Computed values

crystal; space group; system; theory; remark; result; experiment
CsVCl3; P63/mmc; +1.5% biaxial strain in the (0001) plane, other dimensions held; vdW-DF2; doubtful: the run may have ended in a false, metastable or unconverged electronic or spin state; largest single-site spin moment (m_max) 2.111 μ_B; unstrained CsVCl3 (CsNiCl3 type, P63/mmc): ordered moment 1.9 μB (single crystal, for V, extrapolated to 0 K)
GdNbO4 (gadolinium orthoniobate); C2/c; (001) plane strained biaxially by +3%, remaining dimensions unchanged; PBEsol; -; "largest single-site spin moment (m_max) 6.892 μ_B; strain-induced change in total energy 18.98 meV atom⁻¹; average of the two in-plane principal stresses (tension taken as positive) 7.402 GPa"; -
ordered Ba0.5Sr0.5Fe2O4; P-31m; -; r2SCAN; not the ground state; largest single-site spin moment (m_max) 4.050 μ_B; -
Mg4NiO5; C2/m; spins parallel; PBEsol+SOC; -; "largest single-site spin moment (m_max) 1.519 μ_B; maximum magnitude of the site-projected orbital moment 0.131 μ_B"; -
Co4Si; I4/m; uud state; LDA (VWN); -; largest single-site spin moment (m_max) 0.000 μ_B; -
RbCrSe2; R-3m; +−+− spin arrangement; PBEsol; -; "largest single-site spin moment (m_max) 2.877 μ_B; ΔE relative to the FM-initialised state 69.76 meV per Cr atom"; -
Ti4IrCo; P4/mmm; -; PBEsol; doubtful; largest single-site spin moment (m_max) 0.303 μ_B; -
MoTlOF2; P4/mmm; -; LAK; doubtful; largest single-site spin moment (m_max) 1.632 μ_B; -